Crystal & Symmetry & System & Theory & Result \\
\hline
monoclinic Sc₄Ni₄GaSi₃ & P2/m, No. 10 & - & AM05 & average DOS within approximately ±0.4 eV of the Fermi level 0.734 states/eV per atom \\
In4Se3S2 & C2/m & Sb substituting for Se (5-fold site), 16.7% Sb & BEEF-vdW & average DOS within approximately ±0.4 eV of the Fermi level 0.236 states/eV per atom \\
AuTlSb & Pna21 & Ag substituting for Tl (site 2 of 2), 1 in 8 & vdW-DF2 & average DOS within approximately ±0.4 eV of the Fermi level 0.409 states/eV per atom \\
rhombohedral Hf₄Cr₃C₂N₅ & R3m, No. 160 & Zr_Hf (site 3 of 4), with 8.33% zirconium & LDA & average DOS within approximately ±0.4 eV of the Fermi level 0.426 states/eV per atom; spin polarisation near the Fermi level 26.09 %; total magnetization of the cell 16.16 μB; maximum site-projected spin moment 2.015 μB \\
tetragonal MoSn₂ & I4/mcm, No. 140 & - & HSE06 & average DOS within approximately ±0.4 eV of the Fermi level 0.288 states/eV per atom \\
tetragonal Ba₃LaAu₄ & P4/mmm, No. 123 & neutral Au_La, 32-atom supercell & r2SCAN+SOC & average DOS within approximately ±0.4 eV of the Fermi level 0.710 states/eV per atom \\
monoclinic Ti₅VC₂N₄ & Cm, No. 8 & W_Ti (site 4 of 5), site fraction 1/15 & r2SCAN+SOC & average DOS within approximately ±0.4 eV of the Fermi level 0.392 states/eV per atom \\
trigonal YIrZn & P31m, No. 157 & - & SCAN+rVV10 & average DOS within approximately ±0.4 eV of the Fermi level 0.441 states/eV per atom \\